DFT results

DFT-r2SCAN predicts that a Fe interstitial (Fe(i)) in zincblende GeSi (ordered supercell, q = 0, 2 unpaired spins) has an on-site force constant of Fe (in any direction) of 4.9 eV/Å².